With optB88-vdW//rev-vdW-DF2, we obtain for surface-bound PF$_{3}$ on (10$\bar{1}$1)-oriented hexagonal MoSi$_{2}$ with silicon termination (remark: the same calculation in rev-vdW-DF2 missed its lab check on binding energies) a harmonic free energy of adsorption at 10 Pa and 200 °C of 0.27 eV, a harmonic free energy of adsorption at 10 Pa and 300 °C of 0.52 eV and a harmonic free energy of adsorption at 10 Pa and 400 °C of 0.78 eV.
Calculations on the SiCl$_{3}$I adsorbate on the Ni/Si-terminated NiSi(111) facet with rev-vdW-DF2 (remark: this method missed its lab check on binding energies) yield a harmonic free energy of adsorption at 10 Pa and 200 °C of 0.71 eV, a harmonic free energy of adsorption at 10 Pa and 300 °C of 0.96 eV and a harmonic free energy of adsorption at 10 Pa and 400 °C of 1.21 eV.
Calculations on SiBr2Cl2 adsorbed on Si-terminated TiSi(210) (axes b < c < a) with optB88-vdW//rev-vdW-DF2 (remark: the same calculation in rev-vdW-DF2 missed its lab check on binding energies) yield a harmonic free energy of adsorption at 10 Pa and 200 °C of 0.48 eV, a harmonic free energy of adsorption at 10 Pa and 300 °C of 0.74 eV and a harmonic free energy of adsorption at 10 Pa and 400 °C of 0.99 eV.
With RPBE//rev-vdW-DF2, we obtain for HN(CH$_{3}$)$_{2}$ adsorbed on the (110) facet of Al$_{3}$Ti with Al as the terminating layer (remark: the same calculation in rev-vdW-DF2 missed its lab check on binding energies) a harmonic free energy of adsorption at 10 Pa and 200 °C of 0.77 eV, a harmonic free energy of adsorption at 10 Pa and 300 °C of 1.02 eV and a harmonic free energy of adsorption at 10 Pa and 400 °C of 1.27 eV.
Calculations on CH$_{3}$Br* on the N-terminated ε-TaN(10$\bar{1}$1) surface with optB88-vdW//rev-vdW-DF2 (remark: the same calculation in rev-vdW-DF2 missed its lab check on binding energies) yield a harmonic free energy of adsorption at 10 Pa and 200 °C of -0.21 eV, a harmonic free energy of adsorption at 10 Pa and 300 °C of 0.01 eV and a harmonic free energy of adsorption at 10 Pa and 400 °C of 0.22 eV.
With optB88-vdW//rev-vdW-DF2, we obtain for O$_{2}$/C54-TiSi$_{2}$(111) (Si-terminated) (remark: the same calculation in rev-vdW-DF2 missed its lab check on binding energies; some starts fell apart, so it may be short-lived) a harmonic free energy of adsorption at 10 Pa and 200 °C of -1.36 eV, a harmonic free energy of adsorption at 10 Pa and 300 °C of -1.12 eV and a harmonic free energy of adsorption at 10 Pa and 400 °C of -0.88 eV.
Calculations on H$_{2}$O adsorbed on the (110) facet of Al$_{3}$Ta with Al as the terminating layer with rev-vdW-DF2 (remark: this method missed its lab check on binding energies) yield a harmonic free energy of adsorption at 10 Pa and 200 °C of 0.53 eV, a harmonic free energy of adsorption at 10 Pa and 300 °C of 0.74 eV and a harmonic free energy of adsorption at 10 Pa and 400 °C of 0.95 eV.
With RPBE//rev-vdW-DF2, we obtain for HN(CH$_{3}$)$_{2}$/Mo(321) (remark: the same calculation in rev-vdW-DF2 missed its lab check on binding energies) a harmonic free energy of adsorption at 10 Pa and 200 °C of 0.55 eV, a harmonic free energy of adsorption at 10 Pa and 300 °C of 0.79 eV and a harmonic free energy of adsorption at 10 Pa and 400 °C of 1.03 eV.
Calculations on HCl/Ru(0001) with rev-vdW-DF2 (remark: this method missed its lab check on binding energies; some starts fell apart, so it may be short-lived) yield a harmonic free energy of adsorption at 10 Pa and 200 °C of 0.60 eV, a harmonic free energy of adsorption at 10 Pa and 300 °C of 0.80 eV and a harmonic free energy of adsorption at 10 Pa and 400 °C of 0.99 eV.
With optB88-vdW//rev-vdW-DF2, we obtain for AlH$_{3}$/Ir(111) (remark: the same calculation in rev-vdW-DF2 missed its lab check on binding energies; a bond is so stretched that an adsorbate may be little more than its pieces) a harmonic free energy of adsorption at 10 Pa and 200 °C of -2.84 eV, a harmonic free energy of adsorption at 10 Pa and 300 °C of -2.59 eV and a harmonic free energy of adsorption at 10 Pa and 400 °C of -2.36 eV.
Calculations on cyclo-CH(CH$_{2}$CH$_{3}$)CH$_{2}$CH$_{2}$CH$_{2}$CH$_{2}$_ads at the Rh(211) surface with optB88-vdW//rev-vdW-DF2 (remark: the same calculation in rev-vdW-DF2 missed its lab check on binding energies) yield a harmonic free energy of adsorption at 10 Pa and 200 °C of 0.09 eV, a harmonic free energy of adsorption at 10 Pa and 300 °C of 0.35 eV and a harmonic free energy of adsorption at 10 Pa and 400 °C of 0.61 eV.
With rev-vdW-DF2, we obtain for SiH3F adsorbed on Si-terminated Mo5Si3(110) (remark: this method missed its lab check on binding energies) a harmonic free energy of adsorption at 10 Pa and 200 °C of -0.05 eV, a harmonic free energy of adsorption at 10 Pa and 300 °C of 0.20 eV and a harmonic free energy of adsorption at 10 Pa and 400 °C of 0.44 eV.
With rev-vdW-DF2, we obtain for W(C6H6)2 adsorbed on W(110) (remark: this method missed its lab check on binding energies) a harmonic free energy of adsorption at 10 Pa and 200 °C of -0.78 eV, a harmonic free energy of adsorption at 10 Pa and 300 °C of -0.54 eV and a harmonic free energy of adsorption at 10 Pa and 400 °C of -0.29 eV.
With optB88-vdW//rev-vdW-DF2, we obtain for CH$_{3}$CCH adsorbed on δ-Ni$_{2}$Si(100) (b < a < c setting) with Ni termination (remark: the same calculation in rev-vdW-DF2 missed its lab check on binding energies) a harmonic free energy of adsorption at 10 Pa and 200 °C of -0.59 eV, a harmonic free energy of adsorption at 10 Pa and 300 °C of -0.32 eV and a harmonic free energy of adsorption at 10 Pa and 400 °C of -0.06 eV.
With r2SCAN+rVV10//rev-vdW-DF2, we obtain for AlHCl$_{2}$/Cu(111) (remark: the same calculation in rev-vdW-DF2 missed its lab check on binding energies) a harmonic free energy of adsorption at 10 Pa and 200 °C of -0.64 eV, a harmonic free energy of adsorption at 10 Pa and 300 °C of -0.40 eV and a harmonic free energy of adsorption at 10 Pa and 400 °C of -0.16 eV.
With rev-vdW-DF2, we obtain for CH3C(CH2)OH adsorbed on Ni(111) (remark: this method missed its lab check on binding energies) a harmonic free energy of adsorption at 10 Pa and 200 °C of 0.15 eV, a harmonic free energy of adsorption at 10 Pa and 300 °C of 0.42 eV and a harmonic free energy of adsorption at 10 Pa and 400 °C of 0.69 eV.
With optB88-vdW//rev-vdW-DF2, we obtain for AlH2(iPr-amd) adsorbed on Al/Co-terminated CoAl(110) (iPr-amd: N,N'-diisopropylacetamidinate) (remark: the same calculation in rev-vdW-DF2 missed its lab check on binding energies) a harmonic free energy of adsorption at 10 Pa and 200 °C of -2.43 eV, a harmonic free energy of adsorption at 10 Pa and 300 °C of -2.14 eV and a harmonic free energy of adsorption at 10 Pa and 400 °C of -1.85 eV.
With RPBE//rev-vdW-DF2, we obtain for CH2CHCCH adsorbed on Co/Si-terminated CoSi2(110) (remark: the same calculation in rev-vdW-DF2 missed its lab check on binding energies) a harmonic free energy of adsorption at 10 Pa and 200 °C of -0.24 eV, a harmonic free energy of adsorption at 10 Pa and 300 °C of 0.07 eV and a harmonic free energy of adsorption at 10 Pa and 400 °C of 0.37 eV.
Calculations on Al(N(CH3)2)3 adsorbed on Al-terminated γ-TiAl(110) with optB88-vdW//rev-vdW-DF2 (remark: the same calculation in rev-vdW-DF2 missed its lab check on binding energies) yield a harmonic free energy of adsorption at 10 Pa and 200 °C of -1.19 eV, a harmonic free energy of adsorption at 10 Pa and 300 °C of -0.87 eV and a harmonic free energy of adsorption at 10 Pa and 400 °C of -0.55 eV.